Computed values

Q: What does RPBE give for interstitial F transport along the Σ3 (111)[1-10] symmetric tilt grain boundary of CsCl-prototype RuAl (remark: not checked against measurements)?
A: The point-defect segregation energy from bulk RuAl (negative if exothermic) is -2.42 eV.